formula	space group	case	method	remark	electron effective mass [m0]
monoclinic MoWSSe₃	P2₁/m, monoclinic	isolated sheet, 1-layer slab	HISS	-	0.37
monoclinic Ba₂Mg₄SbAsBi₂	Cm, monoclinic	-	GAM	doubtful: the gap is so narrow that the bands may be inverted	0.05
Cs2AgBiCl6	I4/m	-	hybrid DFT (HSE06)	-	0.39
monoclinic ZrHfPbBaO₆	Cm, monoclinic	-	DFT (r2SCAN)	-	0.45
Sn2TeSe6	C2/m	-	TASK	doubtful	0.42
SrMgZnSb2O8	P3	-	DFT (PBEsol)	-	0.41
monoclinic NbTaScLuO₈	P2, monoclinic	-	mBJ	doubtful	2.90
monoclinic Li₃NaC₄N₄	Pm, monoclinic	-	DFT (PBEsol)	-	1.70
triclinic NbSe₂IBr	P1̄, triclinic	isolated sheet, 1-layer slab	rVV10	-	0.88
trigonal SnHgS	P3m1, trigonal	-	hybrid DFT (HSE06)	-	0.23
ordered InSe₀.₂₅S₀.₇₅	-	isolated sheet	vdW-DF-C09	-	0.23
monoclinic ordered W₀.₂Mo₀.₈S₂	Cm, monoclinic	isolated sheet, 2 monolayers	HSE12	-	0.35
monoclinic GaInSe₃	P2₁/m, monoclinic	-	HSE06+D3(BJ)	-	0.14
orthorhombic BiCa₂KO₅	Immm, orthorhombic	-	DFT (PBEsol)	-	0.57
CsTl2NbTe4	I-42m	-	DFT (LDA)	-	0.88
monoclinic Mg₅SrS₆	C2/m, monoclinic	-	DFT (r2SCAN)	-	0.47